First-principles data

According to HSE06 hybrid DFT, Cu2HgGeTe3S (Cm) has a computed smallest direct gap of 0.49 eV, a computed SOC-corrected band gap of 0.25 eV and a computed min. direct gap (incl. SOC) of 0.37 eV.
At the HSE06 hybrid DFT level, K3Hg2CdF9 (P-3m1) shows a computed smallest direct gap of 3.46 eV, a computed SOC-corrected band gap of 2.97 eV and a computed min. direct gap (incl. SOC) of 3.35 eV.
At the r2SCAN+rVV10 level, Cs2NaYSb2 (Ibam) shows a computed smallest direct gap of 1.53 eV and a computed SOC-corrected band gap of 1.45 eV.
At the HSE06 hybrid DFT level, MnVF4 (Cmmm) shows a computed smallest direct gap of 3.20 eV.
At the HSE06 hybrid DFT level, InRhO3 perovskite shows a computed smallest direct gap of 2.19 eV and a computed SOC-corrected band gap of 2.18 eV.
At the HSE06 hybrid DFT level, FrGaS2 (C2/c) shows a computed smallest direct gap of 4.16 eV, a computed SOC-corrected band gap of 4.14 eV and a computed min. direct gap (incl. SOC) of 4.15 eV.
At the HSE06 hybrid DFT level, PbNb2O6 (R3) shows a computed smallest direct gap of 4.10 eV, a computed SOC-corrected band gap of 4.04 eV and a computed min. direct gap (incl. SOC) of 4.07 eV.
At the HSE06 hybrid DFT level, Y2CuGe2O8 (Cm) shows a computed smallest direct gap of 4.03 eV.
At the HSE06 hybrid DFT level, C6H6FN (Pca21) shows a computed smallest direct gap of 3.63 eV and a computed SOC-corrected band gap of 3.63 eV.
According to r2SCAN+rVV10, CsNaMgTe2 (C2/m) has a computed smallest direct gap of 2.56 eV and a computed SOC-corrected band gap of 2.38 eV.
At the HSE06 hybrid DFT level, CaY2PuN4 (P2/m) shows a computed smallest direct gap of 0.57 eV.
At the GW (G0W0@r2SCAN) level, GaMoO4 (I4_1md) shows a computed smallest direct gap of 2.10 eV, a computed SOC-corrected band gap of 1.88 eV, a Z factor at the valence band edge of 0.73 and a quasiparticle renormalization factor Z at the CBM of 0.74.